NaSr3Be3B3O9F4 (space group R3m), neutral B vacancy, 46-atom cell
functional: GGA-PBEsol
remark: doubtful: the run may have ended in a false, metastable or unconverged electronic or spin state
computed widest gap near the Fermi level: 3.336 eV
computed gap between filled and empty levels: 0.733 eV

BaAl2S4 (space group I422), (100) slab, 7.7 Å film
functional: HSE06
computed smallest direct gap: 4.484 eV
measured: bulk BaAl2S4 (cubic, Pa-3): band gap 4.1 eV

PtAg2Cu3 (space group Cm)
functional: GGA-PBEsol
density of states within about 0.4 eV of the Fermi level: 0.321 states/eV per atom

NiCu5 (space group P-3m1), (10-10) slab, 6.5 Å film
functional: HISS
remark: doubtful: it includes the strain energy of another functional's geometry
surface energy: 1.4 J/m2

ThNiPb (space group F-43m), (110) surface, 13.9 Å film
functional: HSEsol+SOC
remark: doubtful: it includes the strain energy of another functional's geometry
surface energy: 1.5 J/m2

Cr3Si-type Nb3Al, Ir substituting for Al, 1 in 8
functional: GGA-PBEsol
density of states within about 0.4 eV of the Fermi level: 1.120 states/eV per atom

Mo3Co2PtAl2 (space group Pm), neutral Al antisite on the Pt site, 32-atom cell, from the pure elements
functional: optB88-vdW
remark: doubtful: it includes the strain energy of another functional's geometry
defect formation energy: 0.9 eV

KAuS3 (space group C2/c), (001) surface, 10.3 Å film
functional: AM05
remark: doubtful: it includes the strain energy of another functional's geometry
surface energy: 0.1 J/m2

Ga2Al3N5 (space group Imm2), Zn substituting for Al (site 2 of 2), 1 in 15
functional: HSE06
remark: doubtful: it includes the strain energy of another functional's geometry
substitution energy: 5.3 eV

SnGe4C (space group Cm)
functional: PET-OMAD-S (machine-learned potential)
bulk modulus: 78 GPa

V2GaC MAX phase, Nb substituting for Ga, 1 in 8
functional: vdW-DF
remark: doubtful: it includes the strain energy of another functional's geometry
substitution energy: 0.6 eV

chalcopyrite AgAlTe2, Cr substituting for Al, 1 in 10
functional: GGA-PBEsol
net spin moment of the cell: 3 μB
largest spin moment on one atom: 3.173 μB

Hf3TiSe4Te4 (space group P3m1), neutral Hf antisite on the Te site (site 4 of 4), 36-atom cell, from the pure elements
functional: optB88-vdW
remark: doubtful: it includes the strain energy of another functional's geometry
defect formation energy: 3.5 eV

TaS2 (space group R-3m), Sc substituting for Ta, 14.3% Sc
functional: vdW-DF3-opt1
remark: doubtful: the cells may differ in a second way, such as a distortion that only some of them made, so their differences needn't come from the stated change
density of states within about 0.4 eV of the Fermi level: 0.338 states/eV per atom

Ta2WSe4Te2 (space group P3m1), neutral Se vacancy (site 3 of 4), 36-atom cell, from the pure elements
functional: HSE06
remark: doubtful: it includes the strain energy of another functional's geometry
defect formation energy: 2.1 eV

Sr3Zn2Sn2 (space group Immm), (100) surface, 11.4 Å film
functional: GGA-PBEsol
surface energy: 0.9 J/m2